r²SCAN+rVV10//rev-vdW-DF2 predicts that the reaction SiH4* + Br* → SiH3* + HBr* on Mo(110) (remark: not checked against measurements) has a reaction energy (each species adsorbed separately) of 2.39 eV.
RPBE predicts that aluminum self-interstitial diffusion along a symmetrical Σ5 (210)/[001] tilt boundary in CsCl-structured NiAl (remark: not checked against measurements) has a migration barrier (along [001]) of 0.83 eV.
r2SCAN gives an In atom (neighbours O at 2.11, 2.16, 2.18 and 2.28 Å; nearest metal In at 3.16 Å; 3.2 Å from the defect) with the most spin in its sphere at an O vacancy (charge +1; the missing O was bonded to 2 In and 2 Zn; nearest metals In at 2.0 Å, Zn at 2.2 Å, Zn at 2.6 Å, In at 3.2 Å and In at 3.5 Å) in amorphous In-Ga-Zn-O (In:Ga:Zn = 4:2:3) (remark: a learned potential made the glass; it may ionize in a larger cell; this form is never the stable one in HSE06) a net s spin on the atom (in its PAW sphere) of 0.114 electrons, a net p spin on the atom (in its PAW sphere) of 0.033 electrons and a net d spin on the atom (in its PAW sphere) of 0.003 electrons.
spin-polarized r²SCAN+rVV10 on geometries relaxed without spin gives a shorted capacitor of wurtzite Al0.67Sc0.33N (0001) between Al-ended RuAl(001) electrodes (8 cation planes thick, ordered alloy with zigzag chains of the rarer cation, CsCl-type RuAl strained to fit the film, abrupt single-domain model) (remark: the same calculation in HSE06 missed its lab check; the electrode is strained by up to 5.5%) an electron barrier (interface that the polarization points away from) of 0.78 eV, an electron barrier (interface that the polarization points toward) of 0.82 eV, a hole barrier (interface that the polarization points away from) of 2.53 eV and a hole barrier (interface that the polarization points toward) of 2.48 eV.
B2GP-PLYP-D3(BJ)//ωB97X-D3(BJ) predicts that cleavage of the WSF3–F bond in gas-phase WSF4 (remark: not checked against measurements) has a bond dissociation energy at 0 K of 5.48 eV.
scalar-relativistic LDA predicts that a neutral Ne atom interacting with a neutral Y atom in vacuum (zero of energy at infinitely separated atoms, lowest electronic state obtained) (remark: not checked against measurements) has an interaction energy (3 Å apart) of -0.011 eV and an interaction energy (3.25 Å apart) of -0.026 eV.
ωB97M-V//ωB97X-D3(BJ) gives the gas-phase dissociation InHEt2 → InEt2 + H (remark: not checked against measurements) a bond dissociation energy at 0 K of 3.02 eV.
LC-ωPBE-D3(BJ)/SMD//B3LYP-D4 with no outer waters gives the reaction [Cu(H2PO4)(H2O)5]⁺ + H2PO4⁻ ⇌ [Cu(H2PO4)2(H2O)4] + H2O in water (ligand, in any protonation state: phosphate) (remark: the same calculation in ωB97M-V/SMD missed its lab check; the method's mean absolute error on like measurements is 8.8 log units) a log10 of the binding constant at 25 °C of 8.6.